Calculated properties

[TASK] monoclinic SnGe2Si6C (space group Cm): hole eff. mass (directional harmonic avg.) = 0.196 m0
[DFT-PBEsol] CdZn5S4Se2 (space group P3m1): hole eff. mass (directional harmonic avg.) = 0.335 m0, shear modulus (VRH average) = 28.27 GPa, Young's modulus (Voigt–Reuss–Hill average) = 74.74 GPa, elastic stiffness coefficient c11 = 108.8 GPa, elastic stiffness coefficient c12 = 53.36 GPa
[HSEsol+SOC] tetragonal Ga2SnTe (space group I-42d): hole eff. mass (directional harmonic avg.) = 0.067 m0
[r2SCAN+D3(BJ)] trigonal Zn3CdAt8 (space group P-3m1): hole eff. mass (directional harmonic avg.) = 0.504 m0, frequency of the highest optical mode at Γ in the computed cell = 141.6 cm^-1, enthalpy of mixing ΔH_mix from the P-3m1 end members CdAt2 and ZnAt2 = 6.553 meV atom⁻¹
[r2SCAN+D3(BJ)] monoclinic La4Pt4IBr3 (space group Cm) (remark: doubtful): hole eff. mass (directional harmonic avg.) = 1.945 m0
[mTASK] tetragonal Sr3BeN2O (space group P4/mmm): hole eff. mass (directional harmonic avg.) = 0.793 m0
[HLE16] Cs2TeS2 (space group Cmc21): hole eff. mass (directional harmonic avg.) = 6.622 m0
[DFT-PBEsol] InAl4As4Sb (space group R3m): hole eff. mass (directional harmonic avg.) = 0.212 m0
[DFT (LDA)] tetragonal Cu2CdTiS4 (space group I-42m) (remark: doubtful): hole eff. mass (directional harmonic avg.) = 0.994 m0
[DFT (LDA)] orthorhombic In3Al2P5 (space group Imm2): hole eff. mass (directional harmonic avg.) = 0.216 m0
[PBEsol+D3] monoclinic KSnFI2 (space group P21/m): hole eff. mass (directional harmonic avg.) = 1.065 m0
[DFT (LDA)] Ag3C3N3TeS2 (space group Cm): hole eff. mass (directional harmonic avg.) = 0.532 m0, enthalpy of mixing ΔH_mix from the R3m end members AgCNS and AgCNTe = 2.810 meV atom⁻¹
[DFT-r2SCAN] CdZn4SeTe4 (space group Imm2): hole eff. mass (directional harmonic avg.) = 0.254 m0
[DFT-PBEsol] Zn3Se2Te (space group P3m1): hole eff. mass (directional harmonic avg.) = 0.201 m0, shear modulus (VRH average) = 26.66 GPa, Young's modulus (Voigt–Reuss–Hill average) = 69.51 GPa, elastic stiffness coefficient c11 = 100.5 GPa, elastic stiffness coefficient c12 = 40.58 GPa
[DFT-r2SCAN] CsAuTe (space group Cmcm): hole eff. mass (directional harmonic avg.) = 0.692 m0
[HSE12s] NiCd3O4 (space group Pmmm) (remark: doubtful): hole eff. mass (directional harmonic avg.) = 0.682 m0
[GAM] tetragonal Cu2HgSiS4 (space group I-42m) (remark: doubtful): hole eff. mass (directional harmonic avg.) = 0.590 m0
[r2SCAN+SOC] rhombohedral InAl3As2Sb2 (space group R3m): hole eff. mass (directional harmonic avg.) = 0.174 m0
[DFT-PBEsol] Sr4SbBr5 (space group C2/m): hole eff. mass (directional harmonic avg.) = 0.524 m0, shear modulus (VRH average) = 8.65 GPa, Young's modulus (Voigt–Reuss–Hill average) = 21.56 GPa, Poisson's ratio (Hill) = 0.246, polycrystalline longitudinal sound velocity = 2.567 km s⁻¹, polycrystalline shear wave velocity = 1.490 km s⁻¹
[DFT-r2SCAN] MgZn3Se2STe (space group Cm): hole eff. mass (directional harmonic avg.) = 0.358 m0
[rMGGAC] cubic K5Li3O4 (space group P-43m) (remark: doubtful): hole eff. mass (directional harmonic avg.) = 8.945 m0
[DFT-HSE06] tetragonal Sc2O2ClBr (space group P4mm) (remark: doubtful): hole eff. mass (directional harmonic avg.) = 0.953 m0
[r2SCAN+D3(BJ)] K2AsBr5 (space group C2) (remark: doubtful): hole eff. mass (directional harmonic avg.) = 1.805 m0
[rMS-RPBEl] monoclinic YIn2AlN4 (space group Pm): hole eff. mass (directional harmonic avg.) = 1.547 m0
[DFT-r2SCAN] tetragonal CdBeSe2 (space group I-42d): hole eff. mass (directional harmonic avg.) = 0.414 m0, shear modulus (VRH average) = 29.63 GPa, Young's modulus (Voigt–Reuss–Hill average) = 77.08 GPa, elastic stiffness coefficient c11 = 97.14 GPa, elastic stiffness coefficient c12 = 52.46 GPa
[DFT-r2SCAN] tetragonal Cs3KS2 (space group P-4m2): hole eff. mass (directional harmonic avg.) = 2.214 m0
[r2SCAN+rVV10] monoclinic Cs2Ga2Bi2O (space group C2/m): hole eff. mass (directional harmonic avg.) = 0.816 m0
[HLE17] orthorhombic BaCa2ZnO4 (space group Cmmm): hole eff. mass (directional harmonic avg.) = 1.040 m0
[DFT-PBEsol] BiNbO4 (space group I41/a): hole eff. mass (directional harmonic avg.) = 1.259 m0
[vdW-DF-cx] Sr2LaNbO6 (space group C2/m): hole eff. mass (directional harmonic avg.) = 3.140 m0
[mBEEF] cubic Rb2HgSe (space group Fm-3m): hole eff. mass (directional harmonic avg.) = 0.987 m0
[LDA+U] tetragonal Au2CaSiTe4 (space group I-42m) (remark: doubtful: the gap is so narrow that the bands may be inverted): hole eff. mass (directional harmonic avg.) = 0.272 m0